First-principles data

Calculations on a free-standing (010) film of 6 cation layers cut from polar orthorhombic (Pca21) ZrO2 (polar axis c, 2×1 cell, bare, doped with 1 Ge for Zr per 54 Å² cell, dopants in the outermost cation layer) with one-shot HSE06 on r²SCAN+rVV10 orbitals and geometries (remark: not checked against measurements) yield a Ge dopant formation energy with rutile GeO2 as source and monoclinic ZrO2 as sink of -0.318 eV per Ge.